DFT results

Compound & Method & Energy relative to the initial configuration [eV] \\
\hline
HfO2: monoclinic HfO2 with 1 C and 4 H added, in charge state +2, structure 2e31cd & PBEsol & -3.90 \\
Si: the Si(001) surface with 1 As, 2 B and 1 H added, structure 93aa06 & PBEsol & -2.09 \\
MgO: MgO with 2 B, 1 C and 1 O added, and 2 Mg removed, in charge state +1, structure 8bc9db & r²SCAN & -0.83 \\
Al2O3: the α-Al2O3(0001) surface with 1 O and 3 H added, structure f67b8b & r²SCAN & -0.99 \\
Ge: germanium with 1 B and 1 N added, and 3 Ge removed, in charge state −1, structure db0dca & PBEsol & 0.11 \\
MoS2: monolayer MoS2 with 3 O added, structure 5e6bb5 & PBEsol & -2.81 \\
SiC: 4H-SiC with 2 Al and 1 C added, and 3 Si removed, in charge state −2, structure d86706 & PBEsol & -0.12 \\
Cu: the Cu(100) surface with 1 Cu and 2 Si added, structure 58377d & PBEsol & 0.06 \\